Computed values

compound & space group & system & theory & remark & ⁷⁵As nuclear quadrupole coupling constant [MHz] & Voronoi atomic spin population ρ [electrons] \\
\hline
alpha-quartz SiO2 & P3221 & As on Si's site next to N on O's site, charge +1, spin 1/2, about C1 symmetry, nucleus: As with 3 O at 1.68 Å and 1 N at 1.76 Å, part of the defect, 1.76 Å from the atom with the most spin & r²SCAN on HSE06 geometries & - & -49.0 & 0.001 \\
gallium arsenide GaAs & - & arsenic vacancy defect, charge +2, spin 1/2, about C3v symmetry, nucleus: As with 4 Ga at 2.41 to 2.48 Å, 2.41 Å from the atom with the most spin, mean of 3 alike & PBEsol on HSE06 geometries & this charge is never the stable one & 35.2 & 0.017 \\